Computed values

* silicon nitride imide in Cmc21: AFQMC on cohesion (with the RPA's size correction) atomisation energy per atom calculated with AFQMC 5.496 eV atom⁻¹, correlation share of E_coh 36 %
* barium ditelluride in I4/mcm: AFQMC on cohesion (with the RPA's size correction) atomisation energy per atom calculated with AFQMC 3.62 eV atom⁻¹, correlation share of E_coh 40 %
* muriate of potash: AFQMC on cohesion (with the RPA's size correction) atomisation energy per atom calculated with AFQMC 3.384 eV atom⁻¹, correlation share of E_coh 24 %; vs measured: cohesive energy = 155 kcal/mol
* Ag2CdBr4 in Cmmm: AFQMC on cohesion (with the RPA's size correction) atomisation energy per atom calculated with AFQMC 2.52 eV atom⁻¹, correlation share of E_coh 39.7 %